Ba4SiGe3N8 (P-4) by r²SCAN → m$_{h}$* (harmonic average over directions) 1.431 mₑ
C$_{12}$H$_{16}$NiO$_{2}$S$_{8}$ (P-1, no. 2) by r2SCAN+D3(BJ) (remark: doubtful) → m$_{h}$* (harmonic average over directions) 1.649 mₑ